- TaAl2 [Pnma]: r2SCAN+rVV10 average DOS within approximately ±0.4 eV of the Fermi level 0.367 states/eV per atom
- V₂MoIr [Fm3̄m, #225], W at the vanadium position (W_V), site fraction 1/16: BLYP average DOS within approximately ±0.4 eV of the Fermi level 1.251 states/eV per atom